Zr6CuAs2, (10-10)-oriented film, about 13 Å thick (on the ordered crystal's own axes), with Ti for the outermost Zr
functional: r2SCAN meta-GGA
remark: doubtful
work function Φ: 3.55 eV

cubic NaAg3S2 (No. 227), Cu replacing Ag, 1 in 12
functional: HSE06 hybrid DFT
lattice parameter a: 12.47 Å
average bond length at the dopant site (2 nearest neighbors): 2.194 Å
change in average atomic volume: -1.059 %

tetragonal Ti4Nb4Ir (No. 139)
functional: vdW-DF2
theoretical band-gap energy: 0.00 eV

chalcopyrite CuGaTe2 (I-42d)
functional: HSE06 hybrid DFT
median photon energy hν for optical transitions: 4.331 eV

rhombohedral La8Ir3PdAu4 (No. 166), neutral vacancy on the La sublattice (next to 3 Au, 2 Ir and 1 Pd), 32-atom cell, from the pure elements
functional: DFT (PBEsol)
formation enthalpy: 2.62 eV

orthorhombic ScAuSnS2Se (No. 63), Ag replacing Au, 1 in 6
functional: PET-MAD-S 1.6 (machine-learned potential)
substitution energy E_sub: 0.05 eV

trigonal Hf2CoCuGe2(11-20) slab (No. 156), 4.1 Å film
functional: DFT (PBEsol)
work function Φ: 4.40 eV

L12-ordered Au3Cu, Ga replacing Cu, 12.5% Ga
functional: r2SCAN meta-GGA
lattice parameter a: 4.021 Å
average bond length at the dopant site (12 nearest neighbors): 2.865 Å
change in average atomic volume: 0.853 %

V2Ru, (0001) film, about 13 Å thick ({111} on the underlying cubic axes), with Ta for the outermost V
functional: HISS
work function Φ: 3.44 eV

trigonal PdSn6Bi2 (No. 157), neutral Bi self-interstitial, 27-atom cell
functional: DFT (PBEsol)
maximum host-atom displacement: 1.268 Å

monoclinic PbCd3Se2Te2 (No. 8), Cl replacing Se (4-fold site), 1 in 8
functional: MACE-MPA-0 (machine-learned potential)
substitution energy E_sub: -0.46 eV

cubic Sr2ScTiO6 (No. 225)
functional: r2SCAN meta-GGA
E_form: -3.26 eV/atom

trigonal Ga5Al3N5P3 (No. 156), Si replacing Ga (site 4 of 5), 1 in 15
functional: r2SCAN+SOC
near-Fermi-level density of states (DOS, window half-width ≈ 0.4 eV): 0.093 states/eV per atom

orthorhombic TiIn(100) slab (No. 51), 9.7 Å film
functional: HSE06 hybrid DFT
near-Fermi-level density of states (DOS, window half-width ≈ 0.2 eV): 0.725 states/eV per atom

trigonal ordered Mg0.25Zn0.75Se0.75Te0.25(11-20) slab (No. 156), 8.2 Å film
functional: DFT (PBEsol)
surface energy γ: 0.33 J/m2

Co (Fm-3m), (110) surface, 3.7 Å film
functional: DFT (PBEsol)
theoretical band-gap energy: 0.00 eV
experiment: bulk Co (A1, Fm-3m): band gap = 0 eV (metallic, no gap)

orthorhombic CrSeBr (No. 59), freestanding sheet, 2 layers
functional: r2SCAN+rVV10
cleaving energy: 0.26 J/m2

orthorhombic Cd2HgTe3(100) slab (No. 31), 4.6 Å film
functional: HISS
theoretical smallest valence-to-conduction band gap at the same k-point: 2.689 eV

CoNi2 (C2/c), (001) surface, 12.0 Å film
functional: MEAM (force field)
surface energy γ: 1.66 J/m2

cubic TaNb5 (No. 216)
functional: HSE06 hybrid DFT
bulk elastic modulus: 192 GPa

orthorhombic Pd3Sb2(010) slab (No. 72), 16.3 Å film
functional: r2SCAN meta-GGA
surface energy γ: 0.58 J/m2

orthorhombic In6P2As3Sb (No. 25), neutral vacancy on the In sublattice (site 4 of 4), 24-atom cell, from the pure elements
functional: DFT (PBEsol)
remark: doubtful
formation enthalpy: 2.42 eV

monoclinic CuAuAgZn4 (No. 10)
functional: r2SCAN meta-GGA
remark: doubtful: the cells may differ in a second way, such as a distortion that only some of them made, so their differences needn't come from the stated change
mixing enthalpy with respect to R-3m Au2AgZn4 and R-3m Cu2AgZn4: 13.08 meV atom⁻¹

tetragonal Hf2TiRh3 (No. 123)
functional: OFR2
theoretical band-gap energy: 0.00 eV